Formula & Space group & System & Theory & Remark & Result \\
\hline
isolated neutral Y–Y atom pair & - & lowest electronic state found, relative to the separate atoms & scalar-relativistic PBE0 & not checked against measurements & interaction energy (0.3 Å apart) 9487.9 eV; interaction energy (0.35 Å apart) 6329.7 eV; interaction energy (0.4 Å apart) 4445.5 eV; interaction energy (0.45 Å apart) 3246.2 eV; interaction energy (0.5 Å apart) 2322.2 eV; interaction energy (0.6 Å apart) 1264.3 eV \\
atomic Cl adsorbed on a free sheet of graphene & - & coverage 0.77 per nm² & RPBE-D3//r2SCAN+rVV10 & not checked against measurements & adsorption energy (negative if bound) -0.93 eV; adsorption energy (against half a free Cl2 molecule) 0.37 eV \\
Cp ligand loss from Al(N(CH3)2)2(Cp)* to give Al(N(CH3)2)2* and adsorbed Cp on the Al/Rh-terminated (110) surface of RhAl & - & - & optB88-vdW//rev-vdW-DF2 & this method puts whole depositions too far uphill & reaction energy (each species adsorbed separately) -0.69 eV \\
CH3CH(CH3)NCHCH* fragmentation step giving CH3CH(CH3)N* + C2H2* on a NiSi(111) slab with an Ni/Si mixed termination & - & - & optB88-vdW//rev-vdW-DF2 & not checked against measurements & reaction energy (each species adsorbed separately) -0.10 eV \\
gaseous Al(iPr-amd)I2 & - & iPr-amd: N,N'-diisopropylacetamidinate & PBE0-D3(BJ) & - & Al-N distance (centre to ligand) 1.893 Å; Al-I distance (centre to ligand) 2.496 Å; intrinsic atomic orbital charge on the central Al 0.74 e; Bader charge on the central Al 2.34 e \\
w-aluminium nitride & - & silicon replacing aluminum, charge +1, no free-carrier scattering, 1e20 defects/cm³, averaged over directions & HSE06 (partly with r2SCAN force constants) + T-matrix and Boltzmann transport & the same calculation in r2SCAN missed its lab check on dopants that give free carriers; the defect's scattering is probably a little low & lattice thermal conductivity at 300 K (free paths limited by boundaries to 20 nm) 34.8 W/(m K); lattice thermal conductivity at 300 K (free paths limited by boundaries to 100 nm) 92.1 W/(m K); lattice thermal conductivity at 300 K (free paths limited by boundaries to 1000 nm) 196 W/(m K) \\
(OH + H)/Si(100)-(2×1) with one pair on every dimer and all pairs oriented alike along the row & - & band of the symmetric C-H stretch of CH3 bonded to C (3 modes per cell) at the reacting site after the step O-H* + Hf(NEtMe)4 → O-Hf(NEtMe)3* + HNEtMe, 1.2 nm² cell & r2SCAN+rVV10 & the product may have lower forms & harmonic wavenumber of the band's lowest mode 3012 cm-1; harmonic wavenumber of the band's highest mode 3018 cm-1 \\
pseudomorphic Ge on Si(001) & - & model's 20 Ge atoms bonded to two Ge and two Si in the Ge in a stack & PBEsol on HSE06 geometries & atoms' shifts narrowly missed their lab check; one small model of the interface & mean initial-state Ge 2p binding-energy shift (relative to the mean line inside the Ge) -0.03 eV; lowest initial-state Ge 2p binding-energy shift (relative to the mean line inside the Ge) -0.03 eV; highest initial-state Ge 2p binding-energy shift (relative to the mean line inside the Ge) -0.03 eV \\
a-Si3N4 surface bearing 4.3 NH2 groups and 4.3 NH groups per nm² & - & reaction [C4H10N]H* + Ru(EtCp)2 → [C4H10N]Ru(EtCp)* + EtCpH (Ru(EtCp)2 = bis(ethylcyclopentadienyl)ruthenium) at a full inhibitor layer of butylamine (bound by BuNH2 → C4H11N*; 1.7 per nm²), less one molecule per cell,, 1.16 nm² cell & optB88-vdW//r2SCAN+rVV10 & not checked against measurements; from a constrained structure, not a true saddle; its edge-sharing tetrahedra may be unusually reactive; one patch of a glass that a learned potential made; the slab has a lower form & transition-state energy (relative to the separated reactants) 3.57 eV; activation barrier (from the adsorbed state) 4.89 eV \\
interstitial Al in amorphous SiO2 & - & charge 0, mean over cells' lowest sites & DD-PBE0 on r2SCAN geometries & not checked against measurements; a learned potential made the glass & solution energy (against a free Al atom) -1.77 eV \\
an adlayer of iPr-amd on Si-terminated NiSi2(111) & - & 1.54 nm² cell, iPr-amd: N,N'-diisopropylacetamidinate & RPBE//rev-vdW-DF2 & not checked against measurements & mean formation energy per adsorbate (0.7 per nm², against CH4(g), NH3(g) and H2(g)) 8.51 eV; mean formation energy per adsorbate (1.3 per nm², against CH4(g), NH3(g) and H2(g)) 8.62 eV; mean formation energy per adsorbate (2.0 per nm², against CH4(g), NH3(g) and H2(g)) 9.61 eV; mean formation energy per adsorbate (2.6 per nm², against CH4(g), NH3(g) and H2(g)) 9.32 eV \\
indium gallium zinc oxide (InGaZnO4) & P2/m, #10 & gallium-on-zinc antisite neighboring a zinc-on-gallium antisite, Ga and Zn ordered in rows, charge +1, spin 1/2, about C1 symmetry, nucleus: O with 3 Zn at 1.96 to 2.01 Å and 1 Ga at 2.01 Å, 2.59 Å from the atom with the most spin & HSE06 hybrid DFT & - & net p spin on the atom (in its PAW sphere) 0.102 electrons \\
4H-carborundum & - & platinum replacing silicon, on the hexagonal site of Si, net spin 2 μB at charge 0 and 3 μB at charge -1 & r2SCAN + one-dimensional multiphonon theory with HSE06 coupling & the spin is unsure; other routes probably dominate; such values missed their lab check badly, and real capture can be far faster & direct multiphonon capture cross-section at 300 K (electron capture at charge 0) 1.6e-19 cm² \\
amorphous indium zinc oxide with an atomic In:Zn ratio of 1:1 & - & O atom (neighbours Zn at 1.91 Å (which has 4 O), Zn at 2.06 Å (4 O), In at 2.10 Å (5 O), In at 2.27 Å (6 O); H at 2.20 Å; 2.2 Å from the defect) at interstitial H (charge 0; as H on metal; nearest metals Zn at 1.6 Å, Zn at 1.9 Å, In at 2.4 Å, Zn at 3.1 Å and Zn at 3.2 Å) & r2SCAN meta-GGA & a learned potential made the glass; the structure isn't a minimum in HSE06; this form is never the stable one in HSE06 & isotropic ¹⁷O hyperfine coupling -24.5 MHz; principal ¹⁷O hyperfine value (smallest in size) -3.6 MHz; principal ¹⁷O hyperfine value (middle in size) -3.9 MHz; principal ¹⁷O hyperfine value (largest in size) -65.9 MHz \\
an O vacancy in amorphous Ga-Zn oxide (Ga:Zn = 2:1) & - & Fermi level at the conduction band minimum, against ½O2 & HSE06 hybrid DFT & a learned potential made the glass; not checked against measurements & standard deviation over samples of the lowest formation energy plus long-range migration barrier (charge +2) 0.15 eV \\
α-quartz silicon dioxide & P3221, #154 & osmium replacing silicon, net spin 2 μB at charge 0 and 3 μB at charge -1, in a metastable form at charge 0 & HISS & a lower electronic state was found; such values missed their lab check & vertical emission energy if radiative (electron capture at charge 0) 2.33 eV; vertical photoionization energy (electron release from charge -1) 5.30 eV; vertical emission energy if radiative (hole capture at charge -1) 3.67 eV; vertical photoionization energy (hole release from charge 0) 6.65 eV \\
amorphous In-Ga-Zn-O (In:Ga:Zn = 1:1:2) & - & 18 In atoms, defect-free, quenched sample 4 & r2SCAN meta-GGA & such values missed their lab check, which had only other elements; a learned potential made the glass & mean size of the quadrupole coupling C_Q of ¹¹⁵In (over all) 201 MHz; mean size of the quadrupole coupling C_Q of ¹¹⁵In (over the 7 bonded to 5 O) 240 MHz; mean size of the quadrupole coupling C_Q of ¹¹⁵In (over the 9 bonded to 6 O) 174 MHz \\
the gas-phase dissociation CoS → Co + S & - & - & ωB97M-V//ωB97X-D3(BJ) & not checked against measurements & bond dissociation energy at 0 K 3.64 eV \\
α-Al2O3 & R-3c & vacancy of O, net spin 0 μB at charge +2 and 1 μB at charge +1 & HISS & such barriers missed their lab check, and real ones can be far lower & Marcus capture barrier (electron capture at charge +2) 1.97 eV; classical capture barrier from the configuration-coordinate curves (hole capture at charge +1) 1.04 eV; Marcus capture barrier (hole capture at charge +1) 0.98 eV \\
gadolinium-doped ZrO2, monoclinic P21/c polymorph, 12.5% cation-site substitution, 3.12% of O sites vacant as compensation & - & stress-free, one quasi-random Zr28Gd4O62 cell & DFT-LDA & - & mean static permittivity (at fixed strain) 19.2; lowest principal static permittivity (at fixed strain) 16.5; middle principal static permittivity (at fixed strain) 19.7; highest principal static permittivity (at fixed strain) 21.5 \\
gaseous ZnCl(dmae) & - & name: chloro(2-dimethylaminoethoxo)zinc & B2GP-PLYP-D3(BJ)//ωB97X-D3(BJ) & not checked against measurements & vertical ionization energy 9.31 eV; adiabatic ionization energy (the cation is rearranged) 8.25 eV; adiabatic electron affinity 0.14 eV; anion vertical detachment energy 1.47 eV \\
scandium-doped wurtzite GaN (50% of cation sites) with dopants filling consecutive basal planes in turn & - & stress-free, Ga24Sc24N48 cell, single domain & HSE06 hybrid DFT & the same calculation in r2SCAN+rVV10 missed its lab check & piezoelectric constant d33 7.9 pm/V; piezoelectric constant d31 -3.3 pm/V; piezoelectric constant d15 -4.6 pm/V; piezoelectric constant d33,f of a clamped film (along c) 4.76 pm/V \\
OH-covered m-HfO2(-111) with 2.3 nm⁻² on-top and 2.3 nm⁻² bridge-bonded OH, after one-for-one Br-for-OH exchange of 1.5 OH nm⁻² & - & 1.31 nm² cell & HSE06//r2SCAN+rVV10 & - & highest occupied level of the slab's upper half (relative to vacuum) -7.35 eV; lowest unoccupied level of the slab's upper half (relative to vacuum) -1.86 eV \\
substitutional nitrogen impurity (N_O) in amorphous In-Ga-Zn-O of composition In:Ga:Zn = 1:4:1 & - & at an O site originally bonded to Ga at 1.83 Å, Ga at 1.92 Å, Ga at 2.15 Å & HSE06 hybrid DFT & a learned potential made the glass; not checked against measurements, and a related check on crystals missed; the RPA puts such levels lower in energy; one site in one model; includes a lasting rearrangement of the glass & transition level below conduction band (+1/-1) 1.10 eV \\
stepped Mo(321) slab with one Ge-for-Mo substitution in its topmost atomic plane & - & - & rev-vdW-DF2 & this method missed its lab check on pure metals & substitution energy (Ge taken from solid Ge, Mo returned to solid Mo) -1.94 eV; segregation energy (from the like site 4.0 Å deep, negative if this site is favored) -2.07 eV \\
bare tungsten(110) & - & reaction [C4H10O3P]H* + MoCl5 → [C4H10O3P]MoCl4* + HCl at a full inhibitor layer of butylphosphonic acid (bound by BuPO3H2 → PC4H10O3* + ½ H2; 5.4 per nm²), 1.48 nm² cell, gas at 10 Pa & transition-state theory on r2SCAN+rVV10 & not checked against measurements; each molecule is taken to wait as the bound ion; from a constrained structure, not a true saddle; the adsorbed precursor is ionized, so this holds only at about one per cell; with estimated vibrations & log10 of the net rate per site in s⁻¹, ignoring competing reactions (250 °C) -11.6; log10 of the net rate per site in s⁻¹, ignoring competing reactions (400 °C) -6.5; log10 of the net rate per site in s⁻¹, ignoring competing reactions (550 °C) -4.2 \\
reaction Cu(acac)2* → Cu(acac)* + acac* on Al-terminated θ-CuAl2(001) precovered with 1.6 CH3CH(CH2)CH3 per nm² & - & 1.83 nm² cell, acac: acetylacetonate & optB88-vdW//rev-vdW-DF2 & the same calculation in rev-vdW-DF2 missed its lab check on clean surfaces' barriers; the surface itself rearranges; counts from the reactant's rearranged layer; no saddle, as the path falls straight to the products; the top lies below the separated reactants or products & energy of the proposed path's top relative to the gas-phase reactant -4.80 eV \\
the aqueous oxidation of the Ge-H bond of Ge(SiH3)(OH)2-H (a cluster model of SiGe) by HO2⁻ & - & 3 further explicit waters, etchant at 1 mol/L, an alternative to the lowest path found, multistep oxidation & PBE0-D3(BJ)/SMD//B3LYP-D4 & this method missed its lab check; ωB97M-V's barriers for Ge and SiGe are far above those from measured etch rates & Gibbs energy barrier at 25 °C (largest rise from the reactants or any minimum reached first) 90.2 kJ/mol \\
B-doped silica glass with B/Si = 4/15 (simulated as Si30B8O72) & - & reaction B-O + NH3 → B-NH2 + H-O of one molecule with one B-O bond, at one 1.36 Å bond picked as typical, with the attacked B bonded to 3 O, and the leaving O to 1 B and 1 Si at an angle of 145° to the bond, at the transition state & r2SCAN+rVV10 & the glass is a bond-switching model & imaginary wavenumber with the rest of the glass held still 829 cm-1; distance from the attacked B to the leaving O 1.76 Å; distance from the attacked B to the molecule's N 1.53 Å; distance from the molecule's N to the transferred H 1.44 Å; distance from the leaving O to the transferred H 1.10 Å \\
bare ruthenium(0001) & - & reaction Ti(NMe2)4 → Ti(NMe2)3* + NMe2* (Ti(NMe2)4 = tetrakis(dimethylamido)titanium) at a full inhibitor layer of (dimethylamino)trimethylsilane (bound by SiMe3(NMe2) → SiC5H14N* + ½ H2; 1.9 per nm²), 1.57 nm² cell, gas at 10 Pa & transition-state theory on r2SCAN+rVV10 & not checked against measurements; from a constrained structure, not a true saddle; the inhibitors move aside, over an unknown barrier; the product can fall back, so it assumes a further step that takes 1 s; the top may be a constrained point on the way into the layer; with estimated vibrations & log10 of the net rate per site in s⁻¹, ignoring competing reactions (150 °C) -15.4; log10 of the net rate per site in s⁻¹, ignoring competing reactions (250 °C) -16.4; log10 of the net rate per site in s⁻¹, ignoring competing reactions (350 °C) -17.0 \\
hafnium zirconate (HfZrO4) & Pc, #7 & interstitial titanium diffusion, an ordered alloy, path: the lowest for long-range travel along one line, charge +2 & HSE06 hybrid DFT & depends on the cell's size; a change of spin could lower the barrier; a rival form or path lies close; the supercell may bias an open shell's anisotropy; not checked against measurements & slope of the migration barrier with tensile biaxial strain in the (001) plane -100 meV/%; slope of the migration barrier with tensile strain under uniaxial stress along [100] -66 meV/% \\
an O vacancy with added F near the interface of amorphous HfO2 on amorphous InGa3Zn2O8 & - & 2.0 Å into the amorphous HfO2 from interface 1 & r2SCAN meta-GGA & one site in one model; shallow levels aren't counted & stable charge across the gap of amorphous InGa3Zn2O8 1 e \\